ordered Zr0.5Ti0.5IrCoZn (space group P-4m2), neutral missing Zn atom (VZn) (site 2 of 2), 32-atom supercell by PBEsol -> average DOS within approximately ±0.4 eV of the Fermi level 0.510 states/eV per atom
AgPd5, (010) thin film, around 12 Å in thickness by HSE06 -> average DOS within approximately ±0.2 eV of the Fermi level 0.856 states/eV per atom
Al4AuPdBa2 (space group Amm2), neutral missing Au atom (VAu), 32-atom supercell by MS0 -> average DOS within approximately ±0.4 eV of the Fermi level 0.497 states/eV per atom
Ni2PdFe2Mn (space group P4mm), (110) slab, 7.4 Å thin film by PBEsol -> average DOS within approximately ±0.2 eV of the Fermi level 0.844 states/eV per atom, spin polarization near EF -60.15 %, maximum atom-resolved spin moment 4.006 Bohr magnetons